Computed values

Q: What does r²SCAN+rVV10 give for the etch step (*O)3SiCl + HF(g) → (*O)2SiClF + *OH (HF breaking the Si-O back bond) on α-cristobalite SiO2(101) with 4.9 single silanols per nm² (1.63 nm² cell) (remark: charges from the smooth valence density)?
A: The QTAIM charge of the reacting Si atom in the transition state is 3.18 e, the QTAIM charge of the reacting O atom in the transition state is -1.55 e, the QTAIM charge of the reacting F atom in the transition state is -0.80 e and the QTAIM charge of the reacting H atom in the transition state is 0.70 e.